Calculated properties

## V(PO4)F [C2/c]
r²SCAN+rVV10 results
remark: the magnetic order is undecided
net moment: 0.14 μB per atom

## rubidium tungsten oxide (Rb2WO4) [Pnma]
r²SCANh results
remark: without LO-TO splitting
top optical phonon: 962 cm⁻¹

## Nd2Co2In intermetallic [Cmmm], (010) slab
r²SCAN results
work function: 3.72 eV

## MnFe4Ga [P3m1], (20-21) surface
r²SCAN results
surface energy: 2.04 J/m²

## erbium nickel antimonide (Er5Ni2Sb) [I4/mcm], spin polarization neglected
r²SCAN results
energy of formation: -0.60 eV per atom

## SnCdP2 chalcopyrite
derived from AMSET without the carriers' screening of phonons (r²SCAN's bands fitted to HSE06's, with spin-orbit coupling), and from the phonons' Boltzmann equation (r²SCAN+rVV10) results
peak figure of merit with holes at 900 K for the lattice scaled from 300 K: 0.69

## Y2O2CN2 [P-3m1]
HSE06 results
calculated band gap: 5.21 eV

## NiAs2O6 [P-31m], temperature: 300
Boltzmann equation in PET-OMat, on a structure that the potential relaxed and DFT didn't results
share of the lattice thermal conductivity that is tunnelling between modes at 300 K by the Boltzmann equation in a learned potential: 1.81 %
share of the heat-carrying phonons' scattering that is by four-phonon collisions at 300 K by the Boltzmann equation in a learned potential: 6.7 %
free path beyond which half of the heat is carried at 300 K by the Boltzmann equation in a learned potential: 34.7 nm
lattice thermal conductivity along a at 300 K by the Boltzmann equation in a learned potential: 18.67 W/(m K)
lattice thermal conductivity along b at 300 K by the Boltzmann equation in a learned potential: 18.67 W/(m K)
lattice thermal conductivity along c at 300 K by the Boltzmann equation in a learned potential: 10.67 W/(m K)

## Ta8Ru intermetallic [R-3], (10-10) slab
r²SCAN+rVV10 results
surface energy: 2.97 J/m²

## NdCrB4 [Pbam], (211) surface
r²SCAN results
surface energy: 2.28 J/m²

## Ga4Sb3As [I-42m], (102) slab
r²SCAN+rVV10 results
surface energy: 0.71 J/m²

## yttrium silicide (Y4Si3) [I-43d]
r²SCAN results
remark: only rough, in a semimetal
ratio of the second-greatest to the greatest of the three principal plasma energies: 1

## MgZr3Co8 intermetallic [R3m], (10-17) slab
r²SCAN results
surface energy: 2.29 J/m²

## strontium silver fluoride (SrAg3F6) [Cmmm]
HSE06 results
calculated band gap: 1.43 eV

## LiSbF6 [R-3]
HSE06 with spin-orbit coupling where it matters, at 300 K results
density-of-states mass of the electrons in HSE06: 1.01 mₑ

## bismuth vanadium oxide (Bi24V2O41) [P222], (111) slab
r²SCAN results
surface energy: 0.53 J/m²

## BaMg2Si2O7 [C2/c], temperature: 300
Boltzmann equation in PET-MAD, on a structure that the potential relaxed and DFT didn't results
mean lattice thermal conductivity at 300 K by the Boltzmann equation in a learned potential: 1.92 W/(m K)
lattice thermal conductivity in its best direction at 300 K by the Boltzmann equation in a learned potential: 2.17 W/(m K)
lattice thermal conductivity in its worst direction at 300 K by the Boltzmann equation in a learned potential: 1.51 W/(m K)
ratio of the best direction's lattice thermal conductivity to the worst's at 300 K by the Boltzmann equation in a learned potential: 1.44
mean lattice thermal conductivity with one isotope of each element at 300 K by the Boltzmann equation in a learned potential: 1.92 W/(m K)
mean width of the phonons, as a share of their frequency, at 300 K by the Boltzmann equation in a learned potential: 3.03 %

## NbTlTeO6 [Ima2]
r²SCAN results
energy of formation: -1.82 eV per atom

## NiLiC3O6 [P-31m]
r²SCAN+U results
calculated least direct gap: 3.70 eV

## wurtzite-derived orthorhombic SnZnN2 [Pna21]
r²SCAN results
volume: 13.5 Å³ per atom

## Ca2SF2 [P-3m1]
HSE06 results
calculated band gap: 4.76 eV

## palladium selenide (Pd5Se4) [P21/c]
r²SCAN results
shear modulus: 30 GPa
Young's modulus: 82 GPa

## ilmenite NaSbO3 [R-3]
HSE06+D3 results
net moment: 0.00 μB per atom

## Nb2BS MAX phase, (0001) slab
r²SCAN results
surface energy: 1.37 J/m²

## barium yttrium silver oxide (Ba2YAgO4) [P4/mmm]
HSE06, on the structure from r²SCAN, of the electrons alone, at long wavelengths results
birefringence in HSE06: 0.039
refractive index in HSE06: 1.958

## CaZr(BO3)2 [R-3]
r²SCAN results
electronic permittivity by r2SCAN: 3.29

## CdSiAsP [Cc], carriers: holes
a thermal average over PBEsol's bands (fitted to HSE06's, with spin-orbit coupling) results
holes' conductivity mass on HSE06's bands: 0.335 mₑ

## scandium cobalt carbide (ScCo3C) [Pm-3m]
r²SCAN results
ratio of the second-greatest to the greatest of the three principal plasma energies: 1
share of sunlight that a flat surface absorbs: 53 %
transmittance of daylight through a film 200 nm thick: 0.00 %
plasmonic quality −ε1/ε2 at 555 nm: 0.00
reflectance at 555 nm: 49 %
contrast of the reflectance between polarisations at 555 nm: 0 points

## Ti2NbAl5 intermetallic [I4/mmm]
r²SCAN results
resistivity at 300 K of a square wire 8 nm wide in r2SCAN, with any correction for spin-orbit coupling: 44.7 μΩ cm
Drude lifetime of the electrons at 300 K in r2SCAN, with any correction for spin-orbit coupling: 10.8 fs
phonon-limited resistivity at 77 K by Ziman's formula in r2SCAN, with any correction for spin-orbit coupling: 3.16 μΩ cm
plasma energy in r2SCAN: 3.73 eV
rise of the phonon-limited resistivity with temperature at 300 K in r2SCAN, with any correction for spin-orbit coupling: 0.397 % per K
ratio of the highest to the lowest resistivity by direction in r2SCAN, with any correction for spin-orbit coupling: 1.39

## Zn2GeS4 [I-42m]
HSE06 results
calculated least direct gap: 3.62 eV

## Sc3CO2 [Immm]
r²SCAN results
density: 4.29 g/cm³
energy above competing phases: -47 meV/atom
cohesive energy: 6.78 eV/atom
states at Fermi level: 0.22 per eV per atom

## ZrTa2Al4 intermetallic [I4/mmm]
Eliashberg theory (on r²SCAN's linear response, with PBEsol's spin-orbit correction) results
Sommerfeld coefficient γ in r2SCAN, with any correction for spin-orbit coupling: 3.25 mJ/(mol K²)
superconducting temperature by anisotropic Eliashberg theory in r2SCAN, with any correction for spin-orbit coupling: 0.0 K
electron-phonon coupling λ: 0.14
superconducting temperature by isotropic Eliashberg theory: 0.0 K
product of λ and the phonons' mean square energy in r2SCAN, with any correction for spin-orbit coupling: 74 meV²
logarithmic mean energy of the phonons that couple in r2SCAN, with any correction for spin-orbit coupling: 18.6 meV